Calculated properties

## tantalum molybdenum silicide Ta15MoSi8 (Imm2, #44)
HSE12s results
electronic density of states near the Fermi level (within about 0.4 eV): 0.465 states/eV per atom

## yttrium iron iridium silicide YFeIrSi2 (I-4m2, #119), (100) facet, thickness t = 4.0 Å
HSE06 results
calculated energy gap: 0.0 eV